Computed values

Sr₂MgGe₂O₇ melilite, +1% strain along the [001] axis, no transverse cell relaxation
functional: DFT-r2SCAN
calculated VBM–CBM gap: 4.29 eV